PBE predicts that ordered Hg$_{0.5}$Cd$_{0.5}$Se (I$\bar{4}$2d, no. 122) has a volume per atom of 30.2 Å3/atom. r2SCAN+rVV10 predicts that KNiAlF6 (Imma) has a volume per atom of 13.3 Å3/atom. r2SCAN+U gives AgMoF$_{8}$ (P31c, no. 159) a volume per atom of 15.9 Å3/atom. r2SCAN gives SrCaPb$_{2}$O$_{6}$ (Pmn2$_{1}$, no. 31) a volume per atom of 14.2 Å3/atom.